Simulation summary

## RbNb4O10 (P-1)
r²SCAN results
average surface energy of the equilibrium crystal shape: 0.34 J/m²
area fraction of the dominant facet family in the Wulff shape: 62 %
flatness of the equilibrium crystal shape: 3.45
elongation of the Wulff shape: 1.05
equilibrium morphology sphericity: 0.69
ΔEf (5 nm particle): -2.748 eV/atom

## Na5InC12(BH4)2 (P21/m)
r²SCAN+rVV10 results
average surface energy of the equilibrium crystal shape: 0.42 J/m²
area fraction of the dominant facet family in the Wulff shape: 78 %
flatness of the equilibrium crystal shape: 7.33
elongation of the Wulff shape: 1.11
equilibrium morphology sphericity: 0.49
ΔEf (5 nm particle): -0.094 eV/atom